crystal & symmetry & system & theory & remark & result & experimental value \\
\hline
Ag2HgSiSe4 & I-42m & +6.75% shear strain between [110] and [001] & r2SCAN & - & wavenumber of the lowest-lying optical phonon at the Brillouin zone centre (negative if imaginary) 13.69 cm⁻¹ & - \\
t-hafnium oxide & - & - & PBEsol & without LO-TO splitting & top zone-centre optical mode 665 cm⁻¹ & HfO2 (monoclinic, P21/c): highest zone-centre phonon 774 cm⁻¹ (highest Raman-active mode, Raman spectroscopy) \\
antiperovskite Co3InN & - & at the lattice parameters of Co3PdN & PET-OMat-S (machine-learned potential) & - & wavenumber of the lowest-lying optical phonon at the Brillouin zone centre (negative if imaginary) 166.9 cm⁻¹ & - \\
beta-HfMo2O8 & C2/c & -3% uniaxial strain along [100] & PBEsol & - & volume 13 A^3/atom & - \\
Sn2GeSi & Fmm2, #42 & - & PET-MAD-S 1.6 (machine-learned potential) & - & bulk modulus 51 GPa & - \\
ScLa2Y & I-4m2, #119 & - & mBEEF & - & volume 33 A^3/atom & - \\
tetragonal silver indium sulfide & - & +1% [100] uniaxial strain & HSE06 & - & theoretical band gap Eg 1.5 eV & unstrained AgInS2 (chalcopyrite, I-42d): band gap 1.87 eV (direct) \\
NaScS2 & R3m, #160 & - & PBEsol & - & static εr 16 & - \\